First-principles data

Task: estimate the r2SCAN result for an O atom (bonded to 2 In and 2 Zn; 3.12 Å from the defect) at interstitial H (charge -1; as H on metal; nearest metals In at 1.9 Å, In at 2.1 Å, In at 2.8 Å, In at 2.8 Å and Zn at 2.9 Å) in underdense amorphous InGaZnO₄ of density 4.75 g/cm³ (remark: not checked against measurements; a learned potential made the glass; the structure isn't a minimum in HSE06; usually not the lowest form at this charge; without the cell's charged background, about 0.2 eV higher per unit of positive charge; with the core hole its sign may differ).
Answer: initial-state O 1s binding-energy shift (relative to its element's mean in the defect-free film) -0.29 eV and initial-state O 1s binding-energy shift (relative to the same atom without the defect) -0.19 eV